First-principles data

When CsIS2O (Cm) is calculated with vdW-DF2, the mixing enthalpy with respect to R3m CsIO3 and R3m CsIS3 is 57.30 meV/atom.

We ran r2SCAN+SOC on Ta4N3 (I4/mmm) and found that its cell volume per atom is 11.7 Å3/atom.

When Cu5Sb (C2/m) is calculated with r2SCAN meta-GGA, the cell volume per atom is 13.4 Å3/atom.

We ran RPA@r2SCAN on HfNi2P2 (I4/mmm) and found that its formation energy is -0.68 eV per atom.

We ran DFT (PBEsol) on ZnMn3C (Pm-3m) (remark: without LO-TO splitting) and found that its maximum zone-center phonon frequency (no LO-TO splitting) is 750 cm^-1.

When In5N2PSb2 (Cm) is calculated with HSE06 hybrid DFT, the cell volume per atom is 23.7 Å3/atom.

When PbAl4 (I4/m) is calculated with optB88-vdW, the cell volume per atom is 21.4 Å3/atom.

When Li8SF6 (R-3) is calculated with r2SCAN meta-GGA (remark: without LO-TO splitting), the maximum zone-center phonon frequency (no LO-TO splitting) is 589 cm^-1.

We ran DFT-LDA on AuNbTi (P4/nmm) and found that its electronic density of states near the Fermi level (within about 0.2 eV) is 0.899 states/eV per atom.

When Fr5CuO2Te (P4/mmm) (-3% biaxial strain in the (110) plane) is calculated with PET-MAD-S 1.6 (machine-learned potential), the cell volume per atom is 37.9 Å3/atom.

When CuPt4Ta3 (Pmmm) is calculated with r2SCAN meta-GGA, the mass per unit volume is 18.49 g/cc, the average nearest-neighbour interatomic distance is 2.776 Å, the length of lattice vector a is 3.943 Å, the cell length b is 4.019 Å, the lattice parameter c is 7.860 Å and the mean first-shell distance at the Pt site is 2.937 Å.

We ran PET-MAD-S 1.6 (machine-learned potential) on In6PAs5 (P-4m2) and found that its lowest zone-center optical phonon frequency (negative if imaginary) is 38.42 cm^-1, its orientation-averaged phonon thermal conductivity at 300 K is 19.80 W/(m K), its in-plane (⊥ c) lattice thermal conductivity at 300 K is 20.49 W/(m K), its c-axis lattice thermal conductivity at 300 K is 18.43 W/(m K) and its direction-averaged lattice contribution to the thermal conductivity at 300 K with every element isotopically pure is 19.83 W/(m K).

We ran AM05 on Ba2SH2 (P-3m1) and found that its mh* (harmonic average over directions) is 0.614 m_0.

When Hg4S2SeTe (Cm) is calculated with MACE-MPA-0 (machine-learned potential) (remark: without LO-TO splitting), the maximum zone-center phonon frequency (no LO-TO splitting) is 224 cm^-1.

When Hf2TeSe (Imma) is calculated with r2SCAN meta-GGA (remark: doubtful: it includes the strain energy of another functional's geometry), the formation energy is -0.97 eV per atom.

We ran r2SCAN meta-GGA on Ga4AsSb3 (P-4m2) (remark: doubtful: two programs disagree under PBEsol) and found that its cell volume per atom is 27.3 Å3/atom.